| formula | case | functional | remark | adsorption energy for molecular (undissociated) adsorption, negative if favorable [eV] |
|---|---|---|---|---|
| methylated amorphous SiO$_{2}$ with 2.8 × 10¹⁴ Si-CH$_{3}$/cm² and 1.4 × 10¹⁴ OH/cm² (SiOCH model) | RuO4 adsorbed on a full inhibitor layer of butylphosphonic acid (bound by BuPO3H2 + OH* → PC4H10O3* + H2O; 0.7 per nm²), 1.45 nm² supercell | ωB97M-V//r2SCAN+rVV10 | not checked against measurements; one patch of a glass that a learned potential made; the slab may have a lower form | -0.40 |